DFT results

[r²SCAN+D3(BJ)-ATM] trigonal PdCsO6Br (P312, #149): low-frequency dielectric constant = 8
[DFT-r2SCAN] orthorhombic YNaSeTe (I2_12_12_1, #24), -0.8% (001) biaxial strain: low-frequency dielectric constant = 9
[r²SCAN+D3(BJ)] tetragonal ZnCdMg2O4 (I-42m, #121), ε_biax = +2.4% in the (001) plane, all other strains zero: low-frequency dielectric constant = 8
[DFT-r2SCAN] rhombohedral BiLi2CsBr6 (R-3, #148), ε_biax = +1% in the (10-10) plane, all other strains zero: low-frequency dielectric constant = 10
[DFT-r2SCAN] Li2CaMgBr4Cl2 (P1), +2% uniaxial strain along [010]: low-frequency dielectric constant = 9
[DFT-PBEsol] hexagonal InYCO (P6_3mc, #186) (remark: doubtful): low-frequency dielectric constant = 21
[DFT-PBEsol] tetragonal Sr2SiO4 (I4/mmm, #139): low-frequency dielectric constant = 17
[DFT-PBEsol] BeAl2Te4 (I-4): low-frequency dielectric constant = 10
[DFT-PBEsol] monoclinic ZnMg2AsClI2 (Pm, #6): low-frequency dielectric constant = 8
[DFT-r2SCAN] tetragonal NbCaNO2 (P4mm, #99): low-frequency dielectric constant = 18
[r²SCAN+D4] orthorhombic SrBaO4 (Cmmm, #65), ε_biax = +1% in the (100) plane, all other strains zero: low-frequency dielectric constant = 20
[DFT-PBEsol] cubic TaRhBa2O6 (Fm-3m, #225) (remark: doubtful): low-frequency dielectric constant = 21
[DFT-PBEsol] triclinic Pt2IBr3 (P1, #1), -1% (001) biaxial strain (remark: doubtful): low-frequency dielectric constant = 10
[DFT-PBEsol] rhombohedral ZnNaSeH (R-3m, #166), -0.75% (11-20) biaxial strain: low-frequency dielectric constant = 10
[DFT-r2SCAN] tetragonal GaYNa2S4 (I-4, #82): low-frequency dielectric constant = 7
[DFT-r2SCAN] PdPbF6 (R-3): low-frequency dielectric constant = 10
[DFT-PBEsol] trigonal Cd2MgSeTe2 (P3m1, #156) (remark: doubtful): low-frequency dielectric constant = 10
[DFT-r2SCAN] tetragonal HgK2SiSe4 (I-42m, #121): low-frequency dielectric constant = 11
[DFT-r2SCAN] hexagonal BaBr2, uniaxially strained by +1.5% along [1-100]: low-frequency dielectric constant = 12
[DFT-r2SCAN] rhombohedral NbCu3SeTe3 (R3m, #160): low-frequency dielectric constant = 9
[DFT-r2SCAN] AlZn2SbSO5 (P1): low-frequency dielectric constant = 15
[DFT-PBEsol] orthorhombic PbCsBr2Cl (Cmc2_1, #36): low-frequency dielectric constant = 17
[DFT-r2SCAN] KLiMgTe2 (P3m1): low-frequency dielectric constant = 7
[DFT-PBEsol] Sr2AlNbO6 (I4/m), +2.4% uniaxial strain along [110]: low-frequency dielectric constant = 32; vs expt.: unstrained Sr2AlNbO6 (Fm-3m): static permittivity 25 (ceramic, microwave frequency)